When Na2MnNpTe4 [No. 10] is calculated with r2SCAN+rVV10, the μ_Mn is 4.38 μ_B and the μ_Np is 3.63 μ_B. We ran r2SCAN on SrPd2F11 [No. 140] and found that its μ_Pd is 0.18 μ_B. When ZrNi5Pt6 [Cmmm] is calculated with r2SCAN, the μ_Zr is -0.09 μ_B. We ran r2SCAN on TaCoNiRu [Pmmm] and found that its μ_Ta is -0.19 μ_B, its μ_Co is 1.46 μ_B, its μ_Ni is 0.09 μ_B and its μ_Ru is 0.36 μ_B. We ran r2SCAN on V2CoIr2CuAl2 [P-4m2] and found that its μ_V is 0.38 μ_B and its μ_Co is 1.66 μ_B. We ran r2SCAN+rVV10 on RbPb2NpCl8 [No. 47] and found that its μ_Np is 3.75 μ_B. When YTi2Co3 [No. 123] is calculated with r2SCAN, the μ_Y is -0.14 μ_B and the μ_Ti is -0.41 μ_B. We ran r2SCAN+U on RbNaPuCl6 [No. 163] and found that its μ_Pu is 3.86 μ_B. When LiSrCuF6 [No. 149] is calculated with r2SCAN, the μ_Cu is 1.23 μ_B and the μ_F is 0.13 μ_B. When InPuSnBr6 [P-31c] is calculated with r2SCAN+rVV10, the μ_Pu is 4.81 μ_B. When YSc6Hf2 [No. 187] is calculated with r2SCAN, the μ_Y is -0.31 μ_B. We ran r2SCAN on SrCuF6 [No. 166] and found that its μ_Cu is 0.66 μ_B and its μ_F is 0.05 μ_B.